Formula & Theory & Remark & Electronic energy of reaction [eV] & Reaction free energy at 200 °C with each gas at 1 bar [eV] & Reaction free energy at 300 °C with each gas at 1 bar [eV] & Reaction free energy at 400 °C with each gas at 1 bar [eV] \\
\hline
reaction MoF5(g) + 5/8 Si2Cl6(g) + 15/8 H2(g) → Mo(s) + 5/4 SiF4(g) + 15/4 HCl(g) & optB88-vdW//rev-vdW-DF2 & this method missed its lab check, putting depositions too far uphill & -2.60 & -3.38 & -3.54 & -3.71 \\
the reaction RuCp2(g) + 5 H2(g) → Ru(s) + 5 C2H4(g) & r²SCAN+rVV10//rev-vdW-DF2 & this method missed its lab check, putting depositions too far uphill & -0.28 & 0.13 & 0.07 & 0.03 \\